Calculated properties

r2SCAN+U gives Co$_2$O$_5$P in C2/c a single-crystal elastic constant C44 of 59.7 GPa, a single-crystal elastic constant C55 of 89.9 GPa, a single-crystal elastic constant C66 of 57.3 GPa, a single-crystal elastic constant C15 of -5.5 GPa, a single-crystal elastic constant C25 of -5.7 GPa and a single-crystal elastic constant C35 of -4.0 GPa.
r²SCAN predicts that Sm-type thulium has an average Bader charge of Tm of 0.02 e.